Calculated properties

NH2/NH-terminated β-Si3N4(0001) (6.0 and 6.0 nm⁻², respectively), reaction Ta-N-H* + TiCl4 → Ta-N-TiCl3* + HCl (next cycle's ligand exchange; following N-H* + TaCl5 → N-TaCl4* + HCl and then N-TaCl4* + NH3 → N-TaCl3(NH2)* + HCl and then N-TaCl3(NH2)* + NH3 → N-TaCl2(NH2)2* + HCl and then N-TaCl2(NH2)2* + NH3 → N-TaCl(NH2)3* + HCl and then N-TaCl(NH2)3* + NH3 → N-Ta(NH2)4* + HCl; the grafted Ta is bonded to one NH of the surface), in-plane supercell area of 1.50 nm² by rev-vdW-DF2//r2SCAN+rVV10 (remark: r2SCAN+rVV10 missed its lab check on barriers; a higher saddle may lie on the way; the saddle covers only a later part of the step) => activation barrier (from the start of the path) 1.20 eV, transition-state energy (relative to the separated reactants) -0.69 eV, overall barrier (largest rise from any state to a later one, desorption included) 1.55 eV
polar orthorhombic Hf0.5Zr0.5O2 (space group 29) with a cation-site Ce fraction of 12.5%, Hf14Zr14Ce4O64 SQS supercell, one configuration, matched to the polar phase's (111) plane at 0% biaxial strain, own lowest-energy orientation by PBEsol (remark: not checked against measurements) => energy relative to the polar Pca21 film 0.0 meV per formula unit
2×1-reconstructed (100) face of silicon with each row consisting of identically oriented NH2–Si–Si–H dimers, band of the Si-N stretch of NH2 bonded to Si (2 modes per cell) at the reacting site after the step N-H* + SiMe3(NMe2) → N-SiMe3* + HNMe2, in-plane cell area of 1.2 nm² by r2SCAN+rVV10 (remark: the product may have lower forms) => mean length of the stretching bonds 1.751 Å, Cartesian force constant between the bond's two atoms (along the bond) 18.9 eV/Å²
clean copper (110) surface, ordered monolayer of the carboxylic acid C19H38O2 (R-COOH → RCOO* + ½ H2, R = octadecyl), Γ = 5.58 molecules nm⁻², 1/cell by BEEF-vdW on rev-vdW-DF2 geometries (remark: not checked against measurements; a thicker slab binds a little more weakly) => reaction energy per molecule (from the uncoated surface and the gas, negative if favourable) -1.81 eV
amorphous indium gallium zinc oxide with an atomic ratio of In:Ga:Zn = 1:2:1, O atom (bonded to 1 In, 1 Ga and 2 Zn at 1.81 to 2.24 Å), sample 5, generated by quenching, no defect introduced by r2SCAN with semicore states (remark: such values missed their lab check; a learned potential made the glass) => quadrupole coupling C_Q of ¹⁷O 2.01 MHz
Co at the Σ3 (111)[1-10] symmetric tilt grain boundary (coherent twin) in fcc Ir, substituting for Ir, 3.12 solute atoms per nm² by r2SCAN => shortest Co-Ir distance 2.69 Å, Bader charge of the Co solute 0.59 e, expansion normal to the boundary, relative to the clean one -0.05 Å, magnetic moment of the Co solute 2.03 μB
the aqueous cleavage of the Si-H bond of Si(SiH3)2(OH)-H (a cluster model of silicon) by NH2O⁻, 3 further explicit waters, etchant at 1 mol/L, associative path by PBE0-D3(BJ)/SMD//B3LYP-D4 (remark: this method missed its lab check) => Gibbs energy of the reactant complex relative to the separated reactants (25 °C) -20.6 kJ/mol, Gibbs energy of the first transition state relative to the separated reactants (Si-O forms and H transfer, 25 °C) 14.6 kJ/mol, Gibbs energy of the intermediate relative to the separated reactants (adduct, 25 °C) -5.8 kJ/mol, Gibbs energy of the second transition state relative to the separated reactants (Si-H breaks and 2 H transfers, 25 °C) 35.2 kJ/mol, Gibbs energy of the product complex relative to the separated reactants (25 °C) -75.9 kJ/mol
alpha-quartz GeO2, F–F defect pair (FO–FO), charge -1, spin 1/2, about C1 symmetry, nucleus: O with 2 Ge at 1.72 to 1.82 Å, 1.82 Å from the atom with the most spin, the lower in isotropic coupling's size of 2 such by PBEsol on HSE06 geometries (remark: this charge is never the stable one) => isotropic ¹⁷O hyperfine coupling a -82.2 MHz, axial ¹⁷O hyperfine coupling b (A∥ = a + 2b) -7.80 MHz, quadrupole coupling eQVzz/h of ¹⁷O -7.01 MHz, net spin on the atom (in its Voronoi cell) 0.058 electrons
(110) surface of diamond covered with hydrogen except at the reaction site, reaction Cl* → Cl(g) (desorption of a radical) at a surface C atom, H* on an C next to the site, 1.07 nm² cell by ωB97M-V//r2SCAN+rVV10 (remark: not checked against measurements) => desorption energy 3.34 eV
first saddle point for oxidation of the Si-Ge bond of SiH(OH)2-GeH3, a cluster model of SiGe, by the ClO⁻ anion in water, 3 further explicit waters, etchant at 1 mol/L, multistep oxidation; at this point: Si-O forms by ωB97M-V/SMD//B3LYP-D4 => Si-Ge Wiberg bond order (bond to the leaving group) 0.88, intrinsic atomic orbital charge on the central Si 1.26 e, intrinsic atomic orbital charge on the leaving Ge 0.11 e, Si-O Wiberg bond order (forming bond) 0.25
homogeneous gas-phase silylation step IrCl3 + SiHCl3 → Ir(SiCl3)Cl2 + HCl by ωB97M-V//ωB97X-D3(BJ) => Eckart tunneling factor at the highest transition state (100 °C) 1, Eckart tunneling factor at the highest transition state (200 °C) 1, Eckart tunneling factor at the highest transition state (300 °C) 1, Eckart tunneling factor at the highest transition state (400 °C) 1
I atom on Cp-precovered (1.9 nm⁻²) Co/Si-terminated CoSi(100), in-plane cell area 1.56 nm² by r2SCAN+rVV10//rev-vdW-DF2 (remark: the same calculation in rev-vdW-DF2 missed its lab check on clean surfaces; the slab's lower magnetic state isn't used; the clean surface's cell may differ in width) => change in adsorption energy from the clean surface (positive if weaker) -0.08 eV
reaction Al(CH3)3* + ZrCl4* → Al(CH3)3Cl* + ZrCl3* on Al-terminated D023-ZrAl3(110) by harmonic transition-state theory on rev-vdW-DF2 (remark: this method missed its lab check on barriers) => log10 of the forward rate constant in s⁻¹ (200 °C, per site at unit coverages) -4.0, log10 of the forward rate constant in s⁻¹ (300 °C, per site at unit coverages) -0.9, log10 of the forward rate constant in s⁻¹ (400 °C, per site at unit coverages) 1.3, log10 of the backward rate constant in s⁻¹ (300 °C, per site at unit coverages) 7.5
α-cristobalite SiO2(101) with 4.9 single silanols per nm², band of the O-H stretch of OH bonded to Si (one mode per cell) at the reacting site before the step O-SiMe3* + AlMe3 → O-AlMe2* + SiMe4 (earlier: SiMe3(NMe2) binds at O-H and loses NMe2 as HNMe2), 1.6 nm² cell by r2SCAN+rVV10 (remark: such values missed their lab check in r2SCAN+rVV10) => harmonic wavenumber 3783 cm-1, anharmonic wavenumber (Morse estimate) 3594 cm-1, harmonic wavenumber with D in place of H 2755 cm-1
Si0.5Ge0.5 (100) (2×1) dimer-reconstructed surface, one H per dimer atom, with 6.5 extra O/nm², recoil ejection of O from the surface, θ = 0° kick along the outward normal to O, anchored by 1 O-Ge and 1 O-Si bonds, 1.23 Å below the highest atom, 1.22 nm² cell, 0 K by r2SCAN molecular dynamics (remark: not checked against measurements) => threshold recoil energy 11.1 eV, ratio of the threshold recoil energy to the frozen-atom removal energy 1.40
monoclinic HfO2 [P21/c], Sr–Nb defect pair (SrHf–NbHf), charge 0, spin 1/2, about C1 symmetry, nucleus: Sr with 7 O at 2.33 to 2.47 Å, part of the defect, 2.37 Å from the atom with the most spin by HSE06 (remark: this charge is never the stable one; the isotropic part lacks core polarization) => principal ⁸⁷Sr hyperfine value (smallest in size) -11.2 MHz, principal ⁸⁷Sr hyperfine value (middle in size) -11.2 MHz, principal ⁸⁷Sr hyperfine value (largest in size) -27.4 MHz